Computed values

r2SCAN+U run on KMn8O16(1-10) [P1, triclinic] finished: surface energy γ = 0.85 J/m^2
r2SCAN run on GaAlP2(102) [I-42d, tetragonal] finished: surface energy γ = 0.98 J/m^2
r2SCAN run on Pb15PtS32(211) [I4, tetragonal] (remark: may be polar) finished: surface energy γ = 0.38 J/m^2
r2SCAN run on TiC (titanium carbide) [P63/mmc, hexagonal], (20-21) face finished: surface energy γ = 2.43 J/m^2; vs experimental value: TiC (Fm-3m): mean surface energy 1.19 J/m² (polycrystal)